Simulation summary

ZnCa₄Se₅ (R3̄m) was studied in r2SCAN, where its electron effective mass equals 0.55 electron masses.